DFT results

monoclinic CuCr(PO4)2 (space group P21/m, no. 11)
functional: HSE
theoretical band gap: 0.65 eV

YZrPd2 (space group P4/mmm)
functional: r²SCAN
field gradient Vzz (Pd): -4.58 ×10²¹ V/m²
field gradient's asymmetry (Pd): 0.00
quadrupole coupling size (Pd): 73.1 MHz
highest NQR line (Pd): 21.9 MHz

Mg4In2Bi (space group I-42d)
functional: r²SCAN
states at the Fermi level: 0.44 per eV per atom

monoclinic Ba2Cu2PuSe5 (space group C2/m, no. 12)
functional: r²SCAN+rVV10
electrons per atom (filled shells, Ba 5p): 6.0
band centre from the valence band top (filled shells, Ba 5p): -12.97 eV
electrons per atom (filled shells, Cu 3d): 9.7
band centre from the valence band top (filled shells, Cu 3d): -2.17 eV
electrons per atom (filled shells, Pu 6d): 2.5
electrons per atom (filled shells, Pu 5f): 5.2